DFT results

According to GFN1-xTB (tight binding), cubic ordered Si0.625Ge0.375 in P-43m, no. 215 (-3% biaxial (110) strain at constant perpendicular cell length) has a calculated energy gap of 0.0 eV.
According to SCAN, trigonal AlBP2 in P3m1, no. 156 (under biaxial strain of -1% in the (0001) plane) has a directionally averaged hole effective mass (harmonic mean) of 0.435 m_e.
At the PBE level, gamma''-iron mononitride (remark: doubtful) shows an average DOS within approximately ±0.4 eV of the Fermi level of 0.678 states/eV per atom.
At the CHGNet 0.3.0 (machine-learned potential) level, trigonal Li2PbMgP2O8 in P-3, no. 147 ([11-20] axis strained uniaxially by -0.8%) shows an atomic volume of 11 A^3/atom.
At the rSCAN level, trigonal ordered Sn0.25Ge0.625Si0.125 in P3m1, no. 156 (remark: doubtful: it includes the strain energy of another functional's geometry) shows a ΔE_f of 0.1 eV/atom.
According to r2SCAN, orthorhombic W3SnSe8 in Pmm2, no. 25 (remark: doubtful: it includes the strain energy of another functional's geometry) has a ΔE_f of -0.3 eV/atom.
According to PBE+D3(BJ), rhombohedral SbBiNAs in R3m, no. 160 has an atomic volume of 21 A^3/atom.
According to HSE06@PBE, monoclinic Hg2CdTe3 in C2, no. 5 has a calculated lowest direct bandgap of 1.263 eV.
According to PET-MAD-S 1.6 (machine-learned potential), In3GaO6 in R3 (+1.2% biaxial strain in the (11-20) plane) has an elastic strain energy of 2.811 meV per atom and an avg. in-plane stress (+ = tension) of 3.155 GPa.
According to PBE, L12-ordered NiPd3 (using the Al3Ni cell parameters) has a mean nearest-neighbour distance of 2.719 Å and an average of the 12 shortest interatomic distances from the Pd site of 2.719 Å.
According to LDA (VWN), tetragonal InBP2 in P-4m2, no. 115 has an average DOS within approximately ±0.2 eV of the Fermi level of 0.068 states/eV per atom.
At the MS2 level, orthorhombic Cs2CdSnBr5Cl in Amm2, no. 38 (6 GPa) shows a calculated lowest direct bandgap of 1.349 eV.
At the PBE level, tetragonal In3As2Sb in I-4m2, no. 119 shows an atomic volume of 32 A^3/atom.
According to LDA, wurtzite HgTe in P63mc (-0.75% biaxial strain in the (11-20) plane) has a strain along the (11-20) plane normal of 0.830 %.
In the lab, ZrFe2 (Fd-3m) shows an ordered moment of 1.56 μB (MgCu2 type, for Fe). At the PBE level, C15 ZrFe2 shows an average DOS within approximately ±0.2 eV of the Fermi level of 0.821 states/eV per atom, a spin polarization near the Fermi level of -18.13 % and a maximum local spin moment of 1.768 μ_B.
According to rev-vdW-DF2, monoclinic ordered MoSe0.5Te1.5 in Pm, no. 6 (under biaxial strain of +1% in the (001) plane) has an atomic volume of 25 A^3/atom.